Simulation summary

Task: estimate the DFT-PBEsol result for the iron cobalt antimonide FeCo2Sb (I4/mmm, #139) (-0.5% biaxial strain in the (001) plane).
Answer: strain perpendicular to the (001) plane 0.656 %

Q: What does DFT-r2SCAN give for AlAgSiS4 (I-4, #82) (+0.5% biaxial strain in the (001) plane)?
A: The strain perpendicular to the (001) plane is -0.649 %.

Task: estimate the DFT-HSE06 result for Ge5Si (I-4m2, #119) (-0.8% biaxial strain in the (001) plane).
Answer: strain perpendicular to the (001) plane 0.573 %

Q: What does DFT-r2SCAN give for Li6S2Se (I4/mmm) (-1.5% biaxial strain in the (001) plane)?
A: The strain perpendicular to the (001) plane is 0.703 %.

Q: What does DFT-PBEsol give for the calcium cobalt manganese germanide CaCoMnGe2 (I-4m2, #119) (+1% biaxial strain in the (001) plane)?
A: The strain perpendicular to the (001) plane is -0.943 %.

Q: What does DFT-HSE06 give for intermetallic Cs4BaSr3Bi4 (I-42m, #121) (+0.8% biaxial strain in the (001) plane)?
A: The strain perpendicular to the (001) plane is -0.712 %.

Q: What does DFT-r2SCAN give for MgZn4Se5 (I-4m2) (-1.5% biaxial strain in the (001) plane)?
A: The strain perpendicular to the (001) plane is 1.754 %.

Task: estimate the DFT-r2SCAN result for La2MgSiO6 (I4/m, #87) (-1.2% biaxial strain in the (001) plane).
Answer: strain perpendicular to the (001) plane 0.884 %

Task: estimate the DFT-r2SCAN result for barium disulfide (BaS2) (I4/mcm, #140) (+1% biaxial strain in the (001) plane).
Answer: strain perpendicular to the (001) plane -0.650 %

Task: estimate the DFT-r2SCAN result for the yttrium cobalt germanide YCo2Ge2 (I4/mmm, #139) (-1.5% biaxial strain in the (001) plane).
Answer: strain perpendicular to the (001) plane 1.353 %

Task: estimate the DFT-r2SCAN result for MnScAsO (P4/nmm, #129) (-0.5% biaxial strain in the (001) plane).
Answer: strain perpendicular to the (001) plane 0.413 %

Task: estimate the DFT-r2SCAN result for MoPtAl2 (P4/mmm) (-3% biaxial strain in the (001) plane).
Answer: strain perpendicular to the (001) plane 5.083 %

Task: estimate the DFT-r2SCAN result for zinc silicon nitride (ZnSiN2) (I-42d, #122) (+1% biaxial strain in the (001) plane).
Answer: strain perpendicular to the (001) plane -1.108 %

Task: estimate the DFT-HSE06 result for zircon-type lutetium orthovanadate (I41/amd, #141) (+2.4% biaxial strain in the (001) plane).
Answer: strain perpendicular to the (001) plane -1.216 %

Q: What does DFT-r2SCAN give for intermetallic IrPtSn4 (P4/mmm, #123) (-0.8% biaxial strain in the (001) plane)?
A: The strain perpendicular to the (001) plane is 1.055 %.

Q: What does DFT-HSE06 give for KCuO (I4/mmm) (+3% biaxial strain in the (001) plane)?
A: The strain perpendicular to the (001) plane is -1.818 %.